Simulation summary

FeCoNi6 (Cmcm)
functional: PBEsol
magnetic moment per atom: 1.04 μB per atom

Ti4CrAlN2 (P-6m2)
functional: PBEsol
magnetic moment per atom: 0.29 μB per atom

VCo4Ga3, (100) thin film, ~8 Å slab cut parallel to the {110} planes of the cubic parent structure
functional: PBEsol
magnetic moment per atom: 0.00 μB per atom

PtPdNi2 (R-3m)
functional: HSE06
magnetic moment per atom: 0.58 μB per atom

La7NdRh2Ag6 (Fmm2)
functional: LDA+U
magnetic moment per atom: 0.26 μB per atom

VNbO4 (C2/c)
functional: HSE12
magnetic moment per atom: 0.33 μB per atom

FeNi2, (001) thin film, about 9 Å thick, with manganese in place of the outermost iron
functional: HSE06
magnetic moment per atom: 1.73 μB per atom

VFePt2(100) surface (Pmmn), thickness t = 6.4 Å
functional: MVS
remark: doubtful
magnetic moment per atom: 0.36 μB per atom

FeCoPt4Ni2 (I4/mmm)
functional: HSE06
remark: doubtful: the cells may be in different spin or electronic states, so their differences needn't come from the stated change
magnetic moment per atom: 1.15 μB per atom

FeCo4Pd3Pt3Cu (Pm)
functional: r2SCAN+rVV10
magnetic moment per atom: 1.14 μB per atom

V5Se4(110) surface (I4/m), thickness t = 6.5 Å
functional: r2SCAN
remark: doubtful
magnetic moment per atom: 0.51 μB per atom

LaFe2Si (R-3m)
functional: optPBE-vdW
magnetic moment per atom: 0.66 μB per atom

BaFe2Se4(100) surface (I4/m), thickness t = 3.8 Å
functional: PBEsol
magnetic moment per atom: 0.80 μB per atom

hexagonal cesium vanadium trichloride(11-20) surface (P6_3/mmc), thickness t = 14.4 Å
functional: mBEEF
remark: not the ground state
magnetic moment per atom: 0.60 μB per atom

Ti3Fe4Ga(110) surface (P4/mmm), thickness t = 4.1 Å
functional: SOGGA
remark: doubtful
magnetic moment per atom: 0.52 μB per atom

SrRh2O6 (P-31m), (11-20) surface, 7.8 Å film
functional: PBEsol
magnetic moment per atom: 0.07 μB per atom

CoCu3(11-20) surface (P-6m2), thickness t = 6.2 Å
functional: HSE06
remark: doubtful: the cells may be in different spin or electronic states, so their differences needn't come from the stated change
magnetic moment per atom: 0.51 μB per atom

Ag3Rh3Co6Al4 (Cm)
functional: HSEsol
magnetic moment per atom: 0.71 μB per atom

Np2Rh2In(100) surface (P4/mbm), thickness t = 3.7 Å
functional: PBEsol
magnetic moment per atom: 1.57 μB per atom

Tl2ReCl2Br4(001) surface (C2/m), thickness t = 11.8 Å
functional: PBEsol
remark: not the ground state
magnetic moment per atom: 0.33 μB per atom

MnFeAl2, (110) thin film, ~8 Å thick
functional: r2SCAN
magnetic moment per atom: 1.35 μB per atom

potassium manganese trifluoride (KMnF3) (P2_1/m)
functional: r2SCAN
remark: not the ground state
magnetic moment per atom: 1.00 μB per atom

ZrMnGe2 (P4/nmm)
functional: LDA
magnetic moment per atom: 0.56 μB per atom

Co5Ni2 (C2/m)
functional: AM05
magnetic moment per atom: 1.35 μB per atom

gamma-manganese dioxide(001) surface (C2/m), thickness t = 15.0 Å
functional: r2SCAN
remark: not the ground state
magnetic moment per atom: 1.00 μB per atom

Co2Ag2Cu, (001) film, about 11 Å thick (on the ordered crystal's own axes)
functional: HSE06
magnetic moment per atom: 0.79 μB per atom

Ni7Cu2 (P-31m)
functional: LDA
magnetic moment per atom: 0.36 μB per atom

Ru3Co2Ni(11-20) surface (P3m1), thickness t = 5.3 Å
functional: LDA
magnetic moment per atom: 0.68 μB per atom

Pt2Ni3(101) surface (I4/mmm), thickness t = 5.3 Å
functional: PBEsol
magnetic moment per atom: 0.56 μB per atom

Mn2Ru4SbAs (P4/mmm)
functional: TM
magnetic moment per atom: 1.00 μB per atom

TiBrClI (P2_1/m)
functional: LDA
remark: doubtful: the cell's symmetry or starting geometry may have kept it from a lower structure
magnetic moment per atom: 0.03 μB per atom

EuHg3(0001) surface (P6_3/mmc), thickness t = 7.6 Å
functional: HSE06
remark: not the ground state
magnetic moment per atom: 1.92 μB per atom